Simulation summary

amorphous multicomponent oxide with In, Ga and Zn cations in a mole ratio of 3:2:1, O atom (bonded to 2 In, 1 Ga and 1 Zn; 3.25 Å from the defect) at interstitial H (charge -1; as a hydroxyl; nearest metals Ga at 2.3 Å, Ga at 2.6 Å, Zn at 2.6 Å, Ga at 2.7 Å and In at 2.9 Å)
functional: r²SCAN
remark: not checked against measurements; a learned potential made the glass; it may ionize in a larger cell; metals trap two of the electrons, and in HSE06 such forms are almost never as stable as charge +1; without the cell's charged background, about 0.2 eV higher per unit of positive charge; with the core hole its sign may differ
initial-state O 1s binding energy relative to the average for oxygen in the defect-free film: 0.12 eV
O 1s binding energy shift in the initial-state approximation, relative to the same atom without the defect: -0.56 eV